When the copper zinc aluminum sulfide CuZnAlS₃ [C222₁] is calculated with r2SCAN meta-GGA, the formation energy is -1.0 eV/atom.
We ran DFT (PBE) on the thallium chromium telluride TlCr₅Te₈ [C2/m] and found that its calculated band gap is 0.0 eV.
When BaGaGeH [P3m1] is calculated with HSE06 hybrid DFT, the calculated least direct gap is 0.83 eV, the density is 5.48 g/cm³ and the energy above competing phases is -39 meV/atom.
When the lanthanum lutetium phosphide La₂Lu₃P₄ [R-3m] is calculated with DFT (PBE), the volume is 25 Å³/atom.